Simulation summary

[PBEsol] C2FeLiO6 (#148) (remark: not the ground state): magnetization M = 0.50 μB/atom
[HSE06] Cd2Pb3Te5 (#166): computed E_gap = 0.43 eV